DFT results

According to GGA-PBEsol, Sn substituting for In in HfPdIn [P31m] (1 in 9) has an electronic density of states near the Fermi level (within about 0.4 eV) of 0.487 states/eV per atom.
At the GGA-PBEsol level, Am4AsP3 [Pm-3m] shows an electronic density of states near the Fermi level (within about 0.4 eV) of 2.114 states/eV per atom, a spin polarisation near the Fermi level of 95.79 %, a GH of 50.19 GPa, a VRH Young's modulus of 124.9 GPa, a largest local magnetic moment (spin contribution) of 5.773 μB and a ΔH_mix relative to AmP (Fm-3m) and AmAs (Fm-3m) of 10.11 meV per atom.
According to DFT-LDA, the Ir_{Cu} defect in Cu3Sn [P63/mmc] (1 in 18) has an electronic density of states near the Fermi level (within about 0.4 eV) of 0.313 states/eV per atom.
According to HSEsol, Ba2MgSbO6 [Fm-3m] has an electronic density of states near the Fermi level (within about 0.4 eV) of 0.564 states/eV per atom.
At the r²SCAN level, the V_{O}⁰ defect (next to 1 Nb and 1 Sc) in Ba3ScNb2O9 [P-3m1] (30-atom cell) shows an electronic density of states near the Fermi level (within about 0.4 eV) of 0.280 states/eV per atom.
At the HSE level, the Ce_{La} defect in La2BiO2 [I4/mmm] (25% Ce) shows an electronic density of states near the Fermi level (within about 0.4 eV) of 0.293 states/eV per atom.
At the optB86b-vdW level, a neutral In-on-Pt antisite in SrMg2PtIn [I4mm] (25-atom cell) shows an electronic density of states near the Fermi level (within about 0.4 eV) of 0.533 states/eV per atom.
At the GGA-PBEsol level, Rh7Ga [Fm-3m] shows an electronic density of states near the Fermi level (within about 0.4 eV) of 1.034 states/eV per atom.
At the OFR2 level, Sn substituting for Ga in Sr3Ir4Ga4 [I-42m] (1 in 12) shows an electronic density of states near the Fermi level (within about 0.4 eV) of 0.549 states/eV per atom.
At the HSE level, the V_{Zr}⁰ defect (site 1 of 2) in Zr4NbN5 [R-3m] (30-atom cell) shows an electronic density of states near the Fermi level (within about 0.4 eV) of 0.265 states/eV per atom.
According to DFT-LDA, the Ir_{Si}⁰ defect (site 2 of 2) in ordered Sr0.5Ca0.5IrSi [P4mm] (24-atom cell) has an electronic density of states near the Fermi level (within about 0.4 eV) of 0.511 states/eV per atom.
According to OFR2, the Pt_{Ni} defect (next to 6 Al and 7 Ni) in Ni5Al3 [Cmmm] (1 in 20) has an electronic density of states near the Fermi level (within about 0.4 eV) of 0.451 states/eV per atom.
According to r2SCAN-L, a neutral La-on-Co antisite in LaRuCoB2 [I-4m2] (25-atom cell) has an electronic density of states near the Fermi level (within about 0.4 eV) of 0.467 states/eV per atom.
According to vdW-DF-cx, Y substituting for V in V2GaC [P63/mmc] (25% Y) (remark: doubtful: the average over energy may be far from the value at the Fermi level itself, and can even change the other way) has an electronic density of states near the Fermi level (within about 0.4 eV) of 0.568 states/eV per atom.
At the MVS level, the Cd_{Ir} defect in IrAl3 [P63/mmc] (25% Cd) (remark: doubtful: the cells may differ in a second way, such as a distortion that only some of them made, so their differences needn't come from the stated change) shows an electronic density of states near the Fermi level (within about 0.4 eV) of 0.207 states/eV per atom.
According to GGA-PBEsol, the V_{Hf}⁰ defect (site 2 of 2) in YSc2Hf3N6 [C2/m] (36-atom cell) has an electronic density of states near the Fermi level (within about 0.4 eV) of 0.189 states/eV per atom.